First-principles data

Compound & System & Functional & Remark & Thermodynamically stable charge state with E$_F$ at the valence band maximum of amorphous In$_3$GaZn$_2$O$_8$ [e] & Stable charge state with the Fermi level at the conduction band minimum of a-In$_3$GaZn$_2$O$_8$ [e] \\
\hline
oxygen interstitial near the heterointerface of an amorphous HfO$_2$ film on amorphous In$_3$GaZn$_2$O$_8$ & z = 5.9 Å into a-HfO$_2$ (z = 0 at interface 1), bonding neighbors: q = +2, 2 Hf + 1 O, and q = -2, 3 Hf & HSE & one site in one model; shallow levels aren't counted; includes a wider rearrangement of the stack; the defect moves or rebonds away from this site & 2 & -2 \\
near-interfacial V_O defect with one N atom added, a-Al$_2$O$_3$ on a-In$_3$GaZn$_2$O$_8$ & distance from interface 1 into the amorphous Al$_2$O$_3$: 5.2 Å & HSE & one site in one model; shallow levels aren't counted & 1 & -1 \\